DFT results

N-on-O substitutional defect near the amorphous HfO2/amorphous InGa3Zn2O8 heterointerface, 1.9 Å into the amorphous HfO2 from interface 1, at a site bonded to 3 Hf + 1 Zn
functional: DFT-HSE06
remark: one site in one model
total spin moment in charge state 0: 1 μ_B
d_min of the N atom (bond to Zn, q = 0): 2.055 Å
q_IAO(N), charge state 0: -0.82 e
largest Hirshfeld atomic magnetic moment, on N, in charge state 0: 0.62 μ_B

interstitial O near the orthorhombic HfO2(100)/amorphous SiO2 interface, 4.8 Å into the amorphous SiO2 from interface 1, bonded to 2 Si at charge 0, bonded to 2 Si at charge -2
functional: DFT-HSE06
remark: one site in one model; the defect moves or rebonds away from this site
total spin moment in charge state 0: 0.00 μ_B
d_min of the O atom (bond to Si, q = 0): 1.596 Å
q_IAO(O), charge state 0: -0.90 e

an N vacancy with added H near the interface of Si3N4 on the polar faces of GaN, 3.4 Å into the amorphous Si3N4 from interface 1, the Ga face, (0001), of GaN against Si3N4
functional: DFT-HSE06
remark: one site in one model; the passivant doesn't stay bonded at the defect; its depth differs with its charge
total spin moment in charge state +1: 1 μ_B
d_min of the H atom (bond to N, q = +1): 1.024 Å
q_IAO(H), charge state +1: 0.31 e
largest Hirshfeld atomic magnetic moment, on Si, in charge state +1: 0.41 μ_B

(V_O + 2H) defect near the interface of SiO2 with the GaN(1-100) substrate, 0.7 Å into the amorphous SiO2 from interface 1
functional: DFT-HSE06
remark: one site in one model
total spin moment in charge state +2: 0.00 μ_B

one F atom on free-standing monolayer h-BN, 21.8° tilt grain boundary (pentagons and heptagons, N–N bonds), the relaxed defect's two sides differ, and one is called the upper, where it lands from above
functional: rev-vdW-DF2 on r2SCAN+rVV10 geometries
total magnetic moment: 1 μ_B

N on O's site near the interface of amorphous Al2O3 on amorphous In3GaZn2O8, 6.9 Å into the amorphous In3GaZn2O8 from interface 1, at a site bonded to 1 Ga + 1 In + 2 Zn
functional: DFT-HSE06
remark: one site in one model; its depth differs with its charge
total spin moment in charge state +4: 1 μ_B
d_min of the N atom (bond to O, q = +4): 1.316 Å
q_IAO(N), charge state +4: 0.03 e
largest Hirshfeld atomic magnetic moment, on N, in charge state +4: 0.57 μ_B

interstitial O near the a-Al2O3/a-InGaZn4O7 interface, 4.3 Å into the amorphous InGaZn4O7 from interface 1, bonded to 1 Ga + 1 In + 2 Zn at charge 0, bonded to 2 Al + 1 In + 1 Zn at charge -2
functional: DFT-HSE06
remark: one site in one model; its depth differs with its charge
total spin moment in charge state -1: 1 μ_B
d_min of the O atom (bond to Zn, q = -1): 1.988 Å
q_IAO(O), charge state -1: -0.69 e
largest Hirshfeld atomic magnetic moment, on O, in charge state -1: 0.59 μ_B

single S atom on free-standing 1L h-BN with a four-atom vacancy of one N plus its three first neighbours, where it lands
functional: rev-vdW-DF2 on r2SCAN+rVV10 geometries
remark: bonds of the sheet break open
total magnetic moment: 2 μ_B

regular Hf atom (as a self-trapping site) near the interface of HfO2/SiO2 on Si(001) (model 2), 0.5 Å into the amorphous SiO2 from interface 2, the first interface of SiO2 with HfO2, at a site bonded to 5 O
functional: DFT-HSE06
remark: one site in one model
total spin moment in charge state 0: 0.00 μ_B

an O vacancy with 2 N in place of 2 O beside it near the interface of orthorhombic Hf0.5Zr0.5O2(100) on amorphous Al2O3, 0.0 Å into the amorphous Al2O3 from interface 1
functional: DFT-HSE06
remark: one site in one model; involves a charge at which two N have bonded as N2 or its anion; the defect moves or rebonds away from this site; its depth differs with its charge
total spin moment in charge state +6: 0.00 μ_B

Sb adatom defect in free-standing monolayer GaSe
functional: DFT-HSE06
remark: such sites, shapes and spins missed their lab check
μ_spin, net, at charge +2: 1 μ_B
Sb–Se bond length to the nearest neighbor (q = +2): 2.63 Å
h_Sb above the outer atomic plane (q = +2): 1.80 Å
q_Bader(Sb), charge state +2: 0.86 e
μ_spin, net, at charge +1: 2 μ_B
Sb–Se bond length to the nearest neighbor (q = +1): 2.60 Å

a Ga vacancy near the interface of Al2O3 on In0.5Ga0.5As(110), 5.0 Å into the In0.5Ga0.5As from interface 1, the upper (110) face of In0.5Ga0.5As against Al2O3, at a site bonded to 4 As
functional: DFT-HSE06
remark: one site in one model; the defect moves or rebonds away from this site
total spin moment in charge state +1: 0.00 μ_B
d_min(As–As) across the vacancy, q = +1: 2.47 Å